Simulation summary

compound  symmetry  case  functional  remark  E_surf [J m⁻²]
GaIn₄P₅ (1 0 0) surface  I4̄  film 9.1 angstroms in thickness  r2SCAN+D3(BJ)-ATM  doubtful: it includes the strain energy of another functional's geometry  1.2